SrPtSb (space group No. 187), (11-20) surface plane, d$_{slab}$ = 6.8 Å / LDA / vacuum work function: 4.0 eV